DFT-r2SCAN run on HfNb₂Mo (Immm) finished: density = 10.48 g/cm³, energy above competing phases = 15 meV/atom, states at Fermi level = 1.01 per eV per atom
DFT-r2SCAN run on YHf15N8 (Imm2) finished: density = 12.76 g/cm³, energy above competing phases = 46 meV/atom, cohesive energy = 7.06 eV/atom, states at Fermi level = 0.41 per eV per atom
r2SCAN+rVV10 run on defect chalcopyrite HgGa₂Te₄ finished: density = 6.34 g/cm³, energy above competing phases = -20 meV/atom, cohesive energy = 2.75 eV/atom [observed: density = 6.42 g/cm³ (direct experimental density, not x-ray)]
DFT-r2SCAN run on Ba₅P₂O₂ (Ima2) finished: density = 4.62 g/cm³, energy above competing phases = 10 meV/atom, cohesive energy = 4.43 eV/atom
DFT-r2SCAN run on spinel Lu₂MgS₄ finished: density = 5.08 g/cm³, energy above competing phases = -13 meV/atom, cohesive energy = 5.32 eV/atom
r2SCAN+rVV10 run on Cu₂InGaTe₂Se₂ (C2) finished: density = 5.89 g/cm³, energy above competing phases = 34 meV/atom, cohesive energy = 3.46 eV/atom
DFT-r2SCAN run on Y₂ZnO₄ (C2/m) finished: density = 5.18 g/cm³, energy above competing phases = 63 meV/atom, cohesive energy = 6.18 eV/atom
DFT-r2SCAN run on Y₁₆CrSe₁₅S₁₆ (Cm) finished: density = 4.66 g/cm³, energy above competing phases = 36 meV/atom, cohesive energy = 5.18 eV/atom, states at Fermi level = 0.04 per eV per atom
DFT-r2SCAN run on InVO₄-V finished: density = 5.79 g/cm³, energy above competing phases = 57 meV/atom, cohesive energy = 5.30 eV/atom [observed: InVO4 (phase not stated): density = 4.61 g/cm³ (crystalline phase)]
DFT (LDA) run on TcAl₆ (Cmcm) finished: density = 3.96 g/cm³, energy above competing phases = 8 meV/atom, states at Fermi level = 0.23 per eV per atom [observed: density = 3.83 g/cm³ (X-ray)]
r2SCAN+U run on Fe₃₂O₃₅ (P1) finished: density = 5.55 g/cm³, energy above competing phases = 47 meV/atom
DFT-r2SCAN run on Y₂CoGa₈ (P4/mmm) finished: density = 6.77 g/cm³, energy above competing phases = 19 meV/atom, cohesive energy = 3.72 eV/atom, states at Fermi level = 0.33 per eV per atom
DFT-r2SCAN run on Zn₂BeO₃ (Imm2) finished: density = 5.25 g/cm³, energy above competing phases = 64 meV/atom, cohesive energy = 4.56 eV/atom
DFT-r2SCAN run on In₂TeO₆ (P4₂/mnm) finished: density = 6.77 g/cm³, energy above competing phases = 24 meV/atom, cohesive energy = 4.24 eV/atom
r2SCAN+rVV10 run on RbSn3As3 (Pnma) finished: density = 5.28 g/cm³, energy above competing phases = -46 meV/atom, cohesive energy = 3.25 eV/atom
DFT-r2SCAN run on BaPt₅Si₂ (Immm) finished: density = 13.66 g/cm³, energy above competing phases = 47 meV/atom, cohesive energy = 5.79 eV/atom, states at Fermi level = 0.37 per eV per atom